monoclinic K$_3$MgZn$_2$As$_3$O$_{12}$ (space group C2, monoclinic) by SevenNet-l3i5 (machine-learned potential) → formation energy per atom -1.67 eV per atom
rhombohedral intermetallic Ni$_2$AgSn$_4$ (space group R$\bar{3}$m, rhombohedral) by PET-OMat-S (machine-learned potential) → formation energy per atom -0.16 eV per atom